Computed values

r2SCAN predicts that La4YCu5 (P4/mmm) has a reflectance dip wavelength of 560 nm and a R_min at the reflectivity dip of 47 %.

r²SCAN+rVV10 gives tetragonal NaSrAg2Te4 (I4mm) a reflectance dip wavelength of 550 nm and a R_min at the reflectivity dip of 18 %.

r2SCAN predicts that tetragonal AuInGa (P4/nmm) has a reflectance dip wavelength of 670 nm and a R_min at the reflectivity dip of 60 %.

r2SCAN predicts that cubic Ca12Pd6Bi (Im-3) has a reflectance dip wavelength of 610 nm and a R_min at the reflectivity dip of 42 %.

r²SCAN+rVV10 predicts that monoclinic Y4SiSbTe2 (P2/m) has a reflectance dip wavelength of 440 nm and a R_min at the reflectivity dip of 31 %.

r2SCAN gives hexagonal Sc3Al (P6_3/mmc) a reflectance dip wavelength of 470 nm and a R_min at the reflectivity dip of 43 %.

r2SCAN predicts that tetragonal MnZnGa2 (P4/mmm) has a reflectance dip wavelength of 400 nm and a R_min at the reflectivity dip of 61 %.

r2SCAN predicts that monoclinic IrBiSb (P2_1/c) has a reflectance dip wavelength of 580 nm and a R_min at the reflectivity dip of 49 %.

r²SCAN+rVV10 gives hexagonal ordered LaTe0.25S0.75 (P6_3/mmc) a reflectance dip wavelength of 530 nm and a R_min at the reflectivity dip of 12 %.

r2SCAN predicts that tetragonal Sc2TiN3 (I4/mmm) has a reflectance dip wavelength of 660 nm and a R_min at the reflectivity dip of 10 %.

r2SCAN predicts that trigonal RhPd2Al3 (P-3m1) has a reflectance dip wavelength of 470 nm and a R_min at the reflectivity dip of 29 %.

r2SCAN gives BaCa2Zn (P4/mmm) a reflectance dip wavelength of 620 nm and a R_min at the reflectivity dip of 56 %.

r2SCAN gives cubic VMnRuSi (F-43m) a reflectance dip wavelength of 410 nm and a R_min at the reflectivity dip of 53 %.

r2SCAN gives YNiGaAl3 (Cmcm) a reflectance dip wavelength of 420 nm and a R_min at the reflectivity dip of 55 %.

r2SCAN gives tetragonal ScTi2Rh3 (P4/mmm) a reflectance dip wavelength of 520 nm and a R_min at the reflectivity dip of 42 %.

r²SCAN+U gives Mn2Rh2O7 (Fd-3m) a reflectance dip wavelength of 490 nm and a R_min at the reflectivity dip of 11 %.

r2SCAN predicts that orthorhombic Rb3Au7 (Cmmm) has a reflectance dip wavelength of 720 nm and a R_min at the reflectivity dip of 30 %.

r2SCAN gives orthorhombic NpRu2RhB2 (Cmmm) a reflectance dip wavelength of 460 nm and a R_min at the reflectivity dip of 48 %.

r2SCAN predicts that BaSrPdAu (Amm2) has a reflectance dip wavelength of 530 nm and a R_min at the reflectivity dip of 41 %.

r²SCAN+rVV10 gives trigonal SnGeTe3 (P-31m) a reflectance dip wavelength of 550 nm and a R_min at the reflectivity dip of 36 %.

r2SCAN predicts that tetragonal HfRuGa5 (P4/mmm) has a reflectance dip wavelength of 420 nm and a R_min at the reflectivity dip of 43 %.

r2SCAN predicts that hexagonal ErCuSn (P6_3/mmc) has a reflectance dip wavelength of 440 nm and a R_min at the reflectivity dip of 34 %.

r2SCAN gives tetragonal YMo2Ge2C (P4/mmm) a reflectance dip wavelength of 480 nm and a R_min at the reflectivity dip of 44 %.

r2SCAN predicts that hexagonal Zr6NiSn2 (P-62m) has a reflectance dip wavelength of 390 nm and a R_min at the reflectivity dip of 43 %.